DFT results

P21/c HfO₂ with 6.25% of the cations replaced by Mg and 6.25% by Mo, stress-free, one quasi-random Hf28Mg2Mo2O64 cell by DFT (r2SCAN) (remark: not checked against measurements) → energy relative to the polar orthorhombic Pca2_1 phase -52.5 meV per formula unit
Hf₀.₅Zr₀.₅O₂ in the orthorhombic Pbcn structure with 6.25% Sr and 12.5% Nb substitution on the cation sublattice, stress-free, one quasi-random Hf13Zr13Nb4Sr2O64 cell by HSE06 on r2SCAN+rVV10 geometries (remark: not checked against measurements) → energy relative to the polar orthorhombic Pca2_1 phase -1.1 meV per formula unit
antipolar orthorhombic Hf₀.₅Zr₀.₅O₂ (Pbca) with 12.5% of the cations replaced by Gd and 6.25% of the anions by F, stress-free, one quasi-random Hf14Zr14Gd4O60F4 cell by DFT (PBEsol) (remark: not checked against measurements) → energy relative to the polar orthorhombic Pca2_1 phase -10.4 meV per formula unit
6.25 cat.% La + 6.25 cat.% Sc co-doped tetragonal ZrO₂ (P42/nmc) with compensating O vacancies on 3.12% of O sites, stress-free, one quasi-random Zr28La2Sc2O62 cell by DFT (PBEsol) (remark: the same calculation in r2SCAN+rVV10 missed its lab check; a more distorted form of the stress-free polar phase is lower; the tetragonal cell is distorted, and is tetragonal only on average) → energy relative to the polar orthorhombic Pca2_1 phase -25.4 meV per formula unit
lanthanum and phosphorus co-doped tetragonal-phase Hf₀.₅Zr₀.₅O₂ (P42/nmc), at 6.25% and 6.25% of cation sites, respectively, stress-free, one quasi-random Hf14Zr14La2P2O64 cell by r2SCAN+rVV10 (remark: this method missed its lab check; the polar phase is strongly distorted; a more distorted form of the stress-free polar phase is lower; the tetragonal cell is distorted, and is tetragonal only on average) → energy relative to the polar orthorhombic Pca2_1 phase -129.2 meV per formula unit
gallium and phosphorus co-doped tetragonal-phase Hf₀.₅Zr₀.₅O₂ (P42/nmc), at 6.25% and 6.25% of cation sites, respectively, stress-free, one quasi-random Hf14Zr14Ga2P2O64 cell by DFT (r2SCAN) (remark: the same calculation in r2SCAN+rVV10 missed its lab check; the tetragonal cell is distorted, and is tetragonal only on average) → energy relative to the polar orthorhombic Pca2_1 phase -86.6 meV per formula unit
C-doped tetragonal (P42/nmc) Hf₀.₅Zr₀.₅O₂ with C on 3.12% of anion sites and charge-compensating O vacancies on 3.12% of O sites, stress-free, one quasi-random Hf16Zr16C2O60 cell by DFT (LDA) (remark: the same calculation in r2SCAN+rVV10 missed its lab check) → energy relative to the polar orthorhombic Pca2_1 phase -10.0 meV per formula unit
t-Hf₀.₅Zr₀.₅O₂ (space group P42/nmc) with 1.56% of the anion sites occupied by S, stress-free, one quasi-random Hf16Zr16O63S cell by r2SCAN+rVV10 (remark: this method missed its lab check) → energy relative to the polar orthorhombic Pca2_1 phase 59.1 meV per formula unit